DFT results

With r²SCAN+rVV10//rev-vdW-DF2, we obtain for an adlayer of OH on Al/Co-terminated CoAl(110) (0.91 nm² cell) (remark: not checked against measurements; the surface itself rearranges; the energy of spin polarization is rev-vdW-DF2's; the slab's lower magnetic state isn't used) an average formation energy per adsorbed species at 17.6 per square nanometre, relative to H₂O and H₂ in the gas phase of -0.80 eV. With optB88-vdW//rev-vdW-DF2, we obtain for CH₂CHCH₂ adsorbed on Mo(111) (1.2 nm² surface supercell) (remark: a forced packing, past saturation) an average formation energy per adsorbed species at 6.7 per square nanometre, relative to CH₄ and H₂ in the gas phase of 2.59 eV. Calculations on Al(CH₃)(ads) on IrAl(110), mixed Al–Ir termination (1.02 nm² surface supercell) with r²SCAN+rVV10//rev-vdW-DF2 (remark: not checked against measurements) yield an average formation energy per adsorbed species at 8.8 per square nanometre, referred to solid aluminum and the gases CH₄ and H₂ of -0.79 eV and an average formation energy per adsorbed species at 9.8 per square nanometre, referred to solid aluminum and the gases CH₄ and H₂ of -0.51 eV. With rev-vdW-DF2, we obtain for an adlayer of atomic C on Si-terminated tetragonal WSi2(112) (1.24 nm² cell) (remark: not checked against measurements; the surface itself rearranges) an average formation energy per adsorbed species at 2.4 per square nanometre, relative to CH₄ and H₂ in the gas phase of 2.10 eV, an average formation energy per adsorbed species at 8.0 per square nanometre, relative to CH₄ and H₂ in the gas phase of 2.14 eV, an average formation energy per adsorbed species at 8.8 per square nanometre, relative to CH₄ and H₂ in the gas phase of 2.21 eV and an average formation energy per adsorbed species at 9.6 per square nanometre, relative to CH₄ and H₂ in the gas phase of 2.42 eV. Calculations on a layer of CN adsorbed on the (001) face of beta-Mo₂N terminated by both molybdenum and nitrogen (1.08 nm² surface supercell) with r²SCAN+rVV10//rev-vdW-DF2 (remark: not checked against measurements; the surface itself rearranges; at best metastable in rev-vdW-DF2; a forced packing, past saturation) yield an average formation energy per adsorbate at a coverage of 14.8 nm⁻², relative to gas-phase CH₄, NH₃ and H₂ of 3.43 eV. Calculations on C adlayer on the Rh(211) surface (1.07 nm² surface supercell) with RPBE//rev-vdW-DF2 (remark: the surface itself rearranges) yield an average formation energy per adsorbed species at 5.6 per square nanometre, relative to CH₄ and H₂ in the gas phase of 1.68 eV, an average formation energy per adsorbed species at 7.5 per square nanometre, relative to CH₄ and H₂ in the gas phase of 1.75 eV, an average formation energy per adsorbed species at 9.4 per square nanometre, relative to CH₄ and H₂ in the gas phase of 1.79 eV, an average formation energy per adsorbed species at 11.2 per square nanometre, relative to CH₄ and H₂ in the gas phase of 1.89 eV and an average formation energy per adsorbed species at 13.1 per square nanometre, relative to CH₄ and H₂ in the gas phase of 2.09 eV. Calculations on H adatom layer on the Si-terminated (111) face of C54-type TiSi₂ (1.36 nm² surface supercell) with RPBE//rev-vdW-DF2 (remark: not checked against measurements; the surface itself rearranges; lies above a mixture of thinner and denser layers in rev-vdW-DF2) yield a mean formation energy per adsorbate at 6.6 per nm², against H₂(g) of -0.07 eV, a mean formation energy per adsorbate at 8.8 per nm², against H₂(g) of -0.03 eV and a mean formation energy per adsorbate at 11.0 per nm², against H₂(g) of -0.01 eV. Calculations on a layer of N adatoms on NiSi(010) with Ni/Si termination (lattice constants b < a < c) (1.16 nm² surface supercell) with rev-vdW-DF2 (remark: not checked against measurements; the surface itself rearranges; lies above a mixture of thinner and denser layers in rev-vdW-DF2) yield a mean formation energy per adsorbate at 14.7 per nm², against N₂(g) of -0.30 eV. With rev-vdW-DF2, we obtain for an adlayer of atomic C on Si-terminated tetragonal MoSi2(112) (1.24 nm² cell) (remark: not checked against measurements) an average formation energy per adsorbed species at 0.8 per square nanometre, relative to CH₄ and H₂ in the gas phase of 2.27 eV. With rev-vdW-DF2, we obtain for an adlayer of OH on the Al termination of RuAl(100) (1.07 nm² surface supercell) (remark: not checked against measurements; the surface itself rearranges) an average formation energy per adsorbed species at 9.3 per square nanometre, relative to H₂O and H₂ in the gas phase of -1.40 eV, an average formation energy per adsorbed species at 11.2 per square nanometre, relative to H₂O and H₂ in the gas phase of -1.37 eV, an average formation energy per adsorbed species at 13.0 per square nanometre, relative to H₂O and H₂ in the gas phase of -1.25 eV and an average formation energy per adsorbed species at 19.5 per square nanometre, relative to H₂O and H₂ in the gas phase of -0.85 eV. With rev-vdW-DF2, we obtain for a C5H4Me adsorbate layer on the (111) facet of Pt (1.29 nm² surface supercell) (remark: not checked against measurements; a forced packing, past saturation) an average formation energy per adsorbed species at 3.9 per square nanometre, relative to CH₄ and H₂ in the gas phase of 5.70 eV. With r²SCAN+rVV10//rev-vdW-DF2, we obtain for a Cp overlayer on the (111) face of nickel (1.32 nm² surface supercell) (remark: not checked against measurements; at best metastable in rev-vdW-DF2; its magnetic state may differ from rev-vdW-DF2's) an average formation energy per adsorbed species at 3.8 per square nanometre, relative to CH₄ and H₂ in the gas phase of 5.58 eV. With rev-vdW-DF2, we obtain for the Si-terminated RhSi(011) surface (MnP type, axes b < a < c) with adsorbed H atoms (1.58 nm² surface supercell) (remark: not checked against measurements; lies above a mixture of thinner and denser layers in rev-vdW-DF2) a mean formation energy per adsorbate at 2.5 per nm², against H₂(g) of -0.28 eV and a mean formation energy per adsorbate at 5.1 per nm², against H₂(g) of -0.29 eV. Calculations on an adsorbed SiCl layer on the Si-terminated (210) surface of HfSi (lattice constants b < c < a) (1.07 nm² surface supercell) with optB88-vdW//rev-vdW-DF2 (remark: not checked against measurements; at best metastable in rev-vdW-DF2) yield an average formation energy per adsorbate at a coverage of 1.9 nm⁻², relative to gas-phase SiH₄, HCl and H₂ of -1.50 eV and an average formation energy per adsorbate at a coverage of 2.8 nm⁻², relative to gas-phase SiH₄, HCl and H₂ of -1.45 eV. With rev-vdW-DF2, we obtain for an adsorbed layer of iodine atoms on the N termination of epsilon-TaN(101̄1) (1.12 nm² surface supercell) (remark: not checked against measurements) a mean formation energy per adsorbate at 6.3 per nm², against I2(g) of -2.01 eV. With r²SCAN+rVV10//rev-vdW-DF2, we obtain for an adsorbed layer of N,N'-dimethylacetamidinate (Me-amd) ligands on ruthenium (0001) (1.02 nm² cell, Me-amd: N,N'-dimethylacetamidinate) (remark: not checked against measurements; a forced packing, past saturation) an average formation energy per adsorbate at a coverage of 4.9 nm⁻², relative to gas-phase CH₄, NH₃ and H₂ of 4.61 eV and an average formation energy per adsorbate at a coverage of 5.9 nm⁻², relative to gas-phase CH₄, NH₃ and H₂ of 5.65 eV.